First-principles data

When the (100) surface of RhNi4Cu4 (space group I4/mmm) (7.6 Å film) is calculated with r2SCAN, the work function is 4.33 eV.
We ran HSE06 on a (100)-oriented CrGeO4 surface (space group No. 109) (t_film = 9.3 Å) and found that its largest spin moment on one atom is 2.439 μB.